Simulation summary

Task: estimate the rev-vdW-DF2 result for adsorbed cyclo-CH₂CHCHCHCHCH on the (211) surface of rhodium.
Answer: sum of net atomic Bader charges over the adsorbate -0.13 e, adsorption-induced work function change at a coverage of one adsorbate per 1.07 nm² -0.74 eV and upper end of the adsorbate's harmonic vibrational spectrum 3073 cm^-1

Task: estimate the r2SCAN+rVV10 result for NMe3 adsorbed on fluorinated monoclinic HfO2(-111), with 18.3 F per nm² (coverage 0.76 per nm², intact) (remark: the surface is metastable, as it has a lower form; a bond of the surface opens).
Answer: adsorbate charge state from Bader charge analysis (net charge, electron gain negative) 0.18 e and adsorption-induced change in vacuum level, ΔE_vac -0.92 eV